Computed values

r²SCAN predicts that K2NaI3 (Immm) has a hole effective mass mh* harmonically averaged over directions of 1.100 m0.
r2SCAN+D3(BJ) predicts that an atomically thin sheet of PtHf4S10 (C2/m, No. 12) (1L) has a hole effective mass mh* harmonically averaged over directions of 0.443 m0.
PBEsol gives Pd4Ba8TeS3 (C2/m, No. 12) (remark: doubtful: the gap is so narrow that the bands may be inverted) a hole effective mass mh* harmonically averaged over directions of 0.167 m0.
PBEsol predicts that Mg2Fr4Se3S (Cm, No. 8) has a hole effective mass mh* harmonically averaged over directions of 1.263 m0 and an enthalpy of mixing ΔH_mix from the Ibam end members Fr2MgS2 and Fr2MgSe2 of 1.304 meV per atom.
SCAN predicts that InSbSe3 (Cmc21) has a hole effective mass mh* harmonically averaged over directions of 0.428 m0.
r2SCAN+D3(BJ) gives GaAl3In2Se6 (Cm, No. 8) a hole effective mass mh* harmonically averaged over directions of 0.956 m0 and an enthalpy of mixing ΔH_mix from the C2/m end members InGa2Se3 and InAl2Se3 of -10.16 meV per atom.
mBJ predicts that PbMgAsO4Cl (C2/c) (remark: doubtful) has a hole effective mass mh* harmonically averaged over directions of 3.284 m0.
LDA predicts that InKIBr2 (P1, No. 1) has a hole effective mass mh* harmonically averaged over directions of 0.766 m0.